Simulation summary

| Formula | System | Method | Remark | Zn 1s binding energy shift without final-state effects, relative to the Zn average in the defect-free film [eV] | Initial-state Zn 1s core-level binding energy shift relative to the same atom in the defect-free structure [eV] |
|---|---|---|---|---|---|
| amorphous In-Zn oxide (In:Zn = 1:3) | Zn atom (bonded to 4 O; 3.94 Å from the defect) at an O vacancy (charge 0; the missing O was bonded to 3 In and 1 Zn; nearest metals In at 2.0 Å, In at 2.0 Å, In at 2.7 Å, Zn at 2.7 Å and Zn at 2.9 Å) | DFT-r2SCAN | not checked against measurements; a learned potential made the glass; it may ionize in a larger cell; with the core hole its sign may differ | 0.07 | -0.03 |